{"compound": "tetragonal MgZnO2", "space_group": "P-4m2", "method": "PET-OMAD-S (machine-learned potential)", "bulk modulus [GPa]": 129}
{"compound": "monoclinic RbNaGe2H6", "space_group": "Pm", "method": "PBEsol", "bulk modulus [GPa]": 9}
{"compound": "cubic Mg2NiCu", "space_group": "Fm-3m", "method": "PBEsol", "bulk modulus [GPa]": 87}
{"compound": "cubic TiRuIrIn", "space_group": "F-43m", "method": "r2SCAN", "bulk modulus [GPa]": 224}